Within SevenNet-0 (machine-learned potential), GaAl4Sb3As2 (R3m) is found to have a formation energy per atom of -0.26 eV atom⁻¹.

Within r2SCAN+D3(BJ)-ATM, BaScAgTe2Se (Cmcm, no. 63) is found to have an electron effective mass of 0.60 m₀.

BaAg2SnS2Se2 (C2, no. 5) was studied in vdW-DF3-opt1 (remark: doubtful: the gap is so narrow that the bands may be crossed or inverted), where its computed band gap equals 0.07 eV.

Within optB88-vdW, TaAl4 (I4/m, no. 87) is found to have an average volume per atom of 16.5 A^3/atom.

Within LDA (VWN), PtPd3 (Cmmm, no. 65) is found to have an electronic DOS in a window of about ±0.2 eV centered on the Fermi energy of 2.059 states/eV per atom and an average Fermi velocity of 2.660 10⁵ m/s.

Within r²SCAN, In2Al4P3Sb3 (P3m1) (remark: without LO-TO splitting) is found to have a highest Γ-point phonon frequency of 447 cm-1.

Within r²SCAN, VRuFe4 (F-43m, no. 216) (remark: doubtful) is found to have an average volume per atom of 12.7 A^3/atom.

Within r²SCAN, GaAlNP (P3m1, no. 156) (+4.5% uniaxial strain along [0001]) (remark: without LO-TO splitting) is found to have a highest Γ-point phonon frequency of 620 cm-1.

Within LAK, Al5PAs3Sb (Imm2, no. 44) (remark: doubtful) is found to have a directionally averaged hole effective mass (harmonic mean) of 0.324 m₀.

NaHgSbSe4 (I-4, no. 82) (on the lattice of NaHgSbS4) was studied in r²SCAN, where its minimum optical phonon frequency ω_min at the Γ point (imaginary modes negative) equals 29.38 cm-1, its orientationally averaged electronic relative permittivity ε_r,∞ equals 6.314 and its polarization-averaged long-wavelength refractive index equals 2.513.

Ca4Po3Te (Pm-3m, no. 221) was studied in r²SCAN, where its static ε_r equals 12.5.

Zn5S3Te2 (C2, no. 5) (-1.5% uniaxial strain along [010]) was studied in r²SCAN (remark: without LO-TO splitting), where its highest Γ-point phonon frequency equals 311 cm-1.

Within GGA-PBEsol, ScZrTi2As2 (I4mm) is found to have a formation energy per atom of -1.07 eV atom⁻¹.

Within optB88-vdW, BaPbSe2 (R-3m, no. 166) is found to have an electron effective mass of 0.23 m₀.

Ge7Si (Cm, no. 8) was studied in LDA, where its average volume per atom equals 21.9 A^3/atom.

Cu4SnSb (R-3m, no. 166) was studied in PET-OMAD-S (machine-learned potential), where its average volume per atom equals 16.5 A^3/atom.

Bi3SbS3Te3 (Pm, no. 6) (-0.8% uniaxial strain along [010]) was studied in rVV10 (remark: without LO-TO splitting), where its highest Γ-point phonon frequency equals 218 cm-1.

Within HSE, CsHO (Cmc21) is found to have a computed band gap of 5.43 eV.

Within TASK, H8PNF2 (F-43m, no. 216) (remark: doubtful) is found to have a directionally averaged hole effective mass (harmonic mean) of 2.891 m₀.

MgHg2Se2Te (Imm2, no. 44) was studied in vdW-DF-cx, where its average volume per atom equals 30.8 A^3/atom.

Within PET-OMat-S (machine-learned potential), Ni9InSb2 (P-3m1, no. 164) is found to have a v_t (polycrystal) of 2.717 km s⁻¹ and an elastic Debye temperature θ_D of 386.2 K.

Within GGA-PBEsol, Al3GaN2P2 (Cmm2, no. 35) is found to have an electronic DOS in a window of about ±0.4 eV centered on the Fermi energy of 0.147 states/eV per atom, a polycrystalline shear modulus in the Voigt-Reuss-Hill approximation of 61.43 GPa, a Hill Young's modulus E_H of 157.8 GPa, a highest Γ-point phonon frequency of the simulation cell of 553.8 cm-1, a ν_VRH of 0.285 and an empirically estimated Vickers hardness of 9.276 GPa.

Within PET-OMat-S+D3(BJ) (machine-learned potential), SrRuHgH6 (R3m, no. 160) is found to have a minimum optical phonon frequency ω_min at the Γ point (imaginary modes negative) of 67.45 cm-1.

Within SevenNet-l3i5+D3(BJ) (machine-learned potential), RbAuO2 (C2/m, no. 12) is found to have a minimum optical phonon frequency ω_min at the Γ point (imaginary modes negative) of 58.17 cm-1.